Computed values

formula; system; method; remark; result
dried amorphous SiO2 substrate with exposed, strained silicon sites and 1.4 × 10¹⁴ free OH groups per cm²; "S atom (in CH3O3S; bonded to 3 O and C) of reacted MeSO3H (split into CH3O3S (on Si) and H (on O)), at a coverage of 0.69/nm²"; HSE06 ΔSCF on r2SCAN+rVV10 geometries; "its lab check passed, but had no case like this; one small patch, and a learned potential made the glass; the surface is metastable, as it has a lower form; other products may be lower"; S 2p3/2 core ionization energy (relative to the vacuum level of the surface with no adsorbate, calibrated using one experimental peak) 175.12 eV
clean (110) surface of molybdenum; "S atom (in C6H5S; bonded to C, and to 3 Mo of the surface) of reacted PhSH (split into C6H5S (on Mo) and H (on Mo)), at a coverage of 0.89/nm²"; PBEsol ΔSCF on r2SCAN+rVV10 geometries; "its lab check passed, but had no case like this; other products may be lower"; S 2p3/2 core-level binding energy (CLBE, Fermi-level reference, aligned to one measured peak) 162.91 eV
clean (111) surface of rhodium; "S atom (in C4H9S; bonded to C, and to 3 Rh of the surface) of reacted BuSH (split into C4H9S (on Rh) and H (on Rh)), at a coverage of 1.01/nm²"; RPBE ΔSCF on r2SCAN+rVV10 geometries; "its lab check passed, but had no case like this; other products may be lower"; S 2p3/2 core-level binding energy (CLBE, Fermi-level reference, aligned to one measured peak) 162.88 eV
clean (100)-oriented TiN surface; S atom (bonded to H and C, and to Ti of the surface) of intact adsorbed MeSH, at a coverage of 0.86/nm²; RPBE ΔSCF on r2SCAN+rVV10 geometries; its lab check passed, but had no case like this; S 2p3/2 core-level binding energy (CLBE, Fermi-level reference, aligned to one measured peak) 164.28 eV
bare amorphous InGaZnO4; "S atom (in C2H5S; bonded to C, and to 2 Zn of the surface) of reacted EtSH (split into C2H5S (on Zn) and H (on O)), coverage 0.86 per nm²"; HSE06 ΔSCF on r2SCAN+rVV10 geometries; "its lab check passed, but had no case like this; one small patch, and a learned potential made the glass; other products may be lower"; S 2p3/2 core ionization energy (relative to the vacuum level of the surface with no adsorbate, calibrated using one experimental peak) 168.20 eV
clean (110)-oriented RuAl surface; S atom (bonded to H and C, and to 2 Ru of the surface) of intact adsorbed MeSH, at a coverage of 1.00/nm²; RPBE ΔSCF on r2SCAN+rVV10 geometries; "its lab check passed, but had no case like this; at best metastable, as a reacted form is lower"; S 2p3/2 core-level binding energy (CLBE, Fermi-level reference, aligned to one measured peak) 164.19 eV
monoclinic HfO2(-111) hydroxylated to 2.3 bridged and 2.3 terminal OH groups/nm²; S atom (bonded to 3 O and C) of intact adsorbed MeSO3H, at a coverage of 0.76/nm²; HSE06 ΔSCF on r2SCAN+rVV10 geometries; "its lab check passed, but had no case like this; at best metastable, as a reacted form is lower"; S 2p3/2 core ionization energy (relative to the vacuum level of the surface with no adsorbate, calibrated using one experimental peak) 175.38 eV
Ir(111)-(2×2)-O (θ = 1/4, fcc sites); S atom (bonded to 3 Ir of the surface) of reacted COS (split into CO (on Ir) and S (on Ir)), at a coverage of 0.98/nm²; r2SCAN ΔSCF on r2SCAN+rVV10 geometries; "its lab check passed, but had no case like this; other products may be lower"; S 2p3/2 core-level binding energy (CLBE, Fermi-level reference, aligned to one measured peak) 162.03 eV
clean (0001) surface of ruthenium; S atom (bonded to 2 H, and to 2 Ru of the surface) of intact adsorbed H2S, at a coverage of 0.99/nm²; RPBE ΔSCF on r2SCAN+rVV10 geometries; at best metastable, as a reacted form is lower; S 2p3/2 core-level binding energy (CLBE, Fermi-level reference, aligned to one measured peak) 164.17 eV
amorphous Al2O3 with a surface OH density of 7.2 nm⁻²; "S atom (in F2S; bonded to 2 F, and to O of the surface) of reacted SF4 (split into F2OS (with O from the slab, with no bond to the surface), HF (with H from the slab, with no bond to the surface) and F (on Al)), at a coverage of 0.90/nm²"; PBEsol ΔSCF on r2SCAN+rVV10 geometries; "its lab check passed, but had no case like this; one small patch, and a learned potential made the glass; the surface is metastable, as it has a lower form; other products may be lower; less sure, as electrons probably drifted into a level that the hole pulls down"; S 2p3/2 core ionization energy (relative to the vacuum level of the surface with no adsorbate, calibrated using one experimental peak) 173.68 eV
clean β-Si3N4(0001) slab; "S atom (in C2H5S; bonded to C, and to N and Si of the surface) of reacted EtSH (split into C2H5S (on N and Si) and H (on Si)), at a coverage of 0.67/nm²"; PBEsol ΔSCF on r2SCAN+rVV10 geometries; "its lab check passed, but had no case like this; the surface is metastable, as it has a lower form; other products may be lower"; S 2p3/2 core ionization energy (relative to the vacuum level of the surface with no adsorbate, calibrated using one experimental peak) 170.51 eV
bare Ta(110); "S atom (in C2H5S; bonded to C, and to 4 Ta of the surface) of reacted EtSH (split into C2H5S (on Ta) and H (on Ta)), coverage 0.81 per nm²"; RPBE ΔSCF on r2SCAN+rVV10 geometries; "its lab check passed, but had no case like this; other products may be lower"; S 2p3/2 core-level binding energy (CLBE, Fermi-level reference, aligned to one measured peak) 163.10 eV
bare Co(0001); "S atom (in CH3S; bonded to C, and to 3 Co of the surface) of reacted MeSH (split into CH3S (on Co) and H (on Co)), coverage 1.19 per nm²"; r2SCAN ΔSCF on r2SCAN+rVV10 geometries; "its lab check passed, but had no case like this; other products may be lower"; S 2p3/2 core-level binding energy (CLBE, Fermi-level reference, aligned to one measured peak) 162.32 eV
bare W(110); "S atom (in FS; bonded to F, and to 3 W of the surface) of reacted SF6 (split into FS (on W) and 5 × F (on W)), coverage 0.88 per nm²"; r2SCAN ΔSCF on r2SCAN+rVV10 geometries; "its lab check passed, but had no case like this; other products may be lower"; S 2p3/2 core-level binding energy (CLBE, Fermi-level reference, aligned to one measured peak) 162.71 eV
h-BN on monolayer MoS2; mean line of the regular S atoms inside the monolayer MoS2 in a stack; r2SCAN ΔSCF on HSE06+D3(BJ) geometries; one small model of the interface; core-level S 2p3/2 binding energy (from the valence band maximum of monolayer MoS2, calibrated to one measured line) 161.03 eV
bare CoSi2(111), ending in a Si-Co-Si trilayer; "S atom (in F3S; bonded to 3 F, and to Co of the surface) of reacted SF6 (split into F3S (on Co) and 3 × F (on Si)), coverage 0.91 per nm²"; r2SCAN ΔSCF on r2SCAN+rVV10 geometries; "its lab check passed, but had no case like this; other products may be lower"; S 2p3/2 core-level binding energy (CLBE, Fermi-level reference, aligned to one measured peak) 167.51 eV
bare Si(100) slab with p(2×2) dimer buckling; "S atom (in F3S; bonded to 3 F, and to Si of the surface) of reacted SF6 (split into F3S (on Si) and 3 × F (on Si)), at a coverage of 0.85/nm²"; PBEsol ΔSCF on r2SCAN+rVV10 geometries; "its lab check passed, but had no case like this; other products may be lower; less sure, as electrons probably drifted into a level that the hole pulls down"; S 2p3/2 core ionization energy (relative to the vacuum level of the surface with no adsorbate, calibrated using one experimental peak) 171.23 eV
SiO2-covered Si(001) (model #2); "added S atom (bonded to 2 Si at 2.10 to 2.16 Å with an angle of 103°; 0.9 Å into the Si from the interface) at a regular Si-Si bond with added S (charge 0; 1.6 Å into the Si from the interface) in a stack"; PBEsol ΔSCF on HSE06 geometries; "atoms' shifts narrowly missed their lab check; one small model of the interface; the passivant doesn't stay bonded at the defect; the named bond stays whole, and another breaks"; EB(S 2p3/2) relative to the Si VBM, calibrated with one experimental line 161.74 eV
clean (111) surface of copper; S atom (bonded to 2 C, and to Cu of the surface) of intact adsorbed thiophene, at a coverage of 1.14/nm²; PBEsol ΔSCF on r2SCAN+rVV10 geometries; its lab check passed, but had no case like this; S 2p3/2 core-level binding energy (CLBE, Fermi-level reference, aligned to one measured peak) 164.19 eV
hydroxyl-covered monoclinic ZrO2(-111) with a bridging OH density of 4.5 × 10¹⁴ cm⁻²; "S atom (in C2H5S; bonded to C, and to Zr of the surface; accepting 2 H bonds from O) of reacted EtSH (split into C2H5S (on Zr) and H (on O)), at a coverage of 0.75/nm²"; r2SCAN ΔSCF on r2SCAN+rVV10 geometries; "its lab check passed, but had no case like this; other products may be lower"; S 2p3/2 core ionization energy (relative to the vacuum level of the surface with no adsorbate, calibrated using one experimental peak) 166.01 eV